| Compound | Space group | Theory | Mean atomic volume [Å3/atom] |
|---|---|---|---|
| Co2PdNi | P-6m2 | PBE | 12 |